Computed values

| compound | space group | system | theory | E_vac − E_F [eV] | expt. |
|---|---|---|---|---|---|
| orthorhombic ZrPdSb (101) | Pnma | - | r²SCAN | 3.78 | - |
| tetragonal YAu₆Si₂ (113) | P4/mmm | - | r²SCAN | 4.73 | - |
| orthorhombic NaSn₃Se₄ (201) | Cmmm | - | r2SCAN+rVV10 | 4.43 | - |
| tetragonal TaSiAs (001) | P4/nmm | - | r²SCAN | 5.21 | - |
| orthorhombic Fe₆SiB₂ (111) | Immm | - | r²SCAN | 4.86 | - |
| cubic Zr₃TlN (111) | Pm3̄m | - | r²SCAN | 4.35 | - |
| tetragonal ZrIn (100) | P4/mmm | - | r²SCAN | 4.20 | - |
| Sc2N | R-3m | (0001) surface | r2SCAN+rVV10 | 4.37 | - |
| tetragonal Tm₅Rh₄Ge₁₀ (310) | P4/mbm | - | r²SCAN | 4.56 | - |
| tetragonal Nb₂Si (332) | I4/mcm | - | r²SCAN | 4.19 | - |
| rhombohedral Sr₂Pd₃In (011̄5) | R3̄m | - | r²SCAN | 2.95 | - |
| rhombohedral Sc₃Fe₇B₂ (0001) | R3̄m | - | r²SCAN | 3.08 | - |
| tetragonal Cu₈Ga (301) | I4/mmm | - | r²SCAN | 4.87 | - |
| tetragonal Li₂CuSn₂ (001) | I4₁/amd | - | r2SCAN+rVV10 | 3.54 | - |
| rhombohedral Sr₂Rh₃Zn (011̄2) | R3̄m | - | r²SCAN | 2.98 | - |
| orthorhombic PrMgGa₃ (170) | Cmcm | - | r²SCAN | 3.86 | - |
| YB6 | Pm-3m | (100) surface | r²SCAN | 4.51 | YB6 (Pm-3m): work function = 2.22 eV (Richardson work function, thermionic emission) |
| ScPtBi | F-43m | (110) surface | r²SCAN | 3.85 | - |
| monoclinic Y₄Mg₃Ir₂ (001) | P2/m | - | r²SCAN | 3.28 | - |
| rhombohedral Zn₃Al₂ (0001) | R3̄m | - | r²SCAN | 4.30 | - |
| orthorhombic TaGa₂ (013) | Pnma | - | r²SCAN | 4.52 | - |
| orthorhombic MgNiP (101) | Pnma | non-spin-polarized | r²SCAN | 3.56 | - |
| rhombohedral Sc₂Ni₃Be (011̄5) | R3̄m | non-spin-polarized | r²SCAN | 3.61 | - |
| tetragonal TaNi₂ (110) | I4/mmm | non-spin-polarized | r²SCAN | 4.81 | - |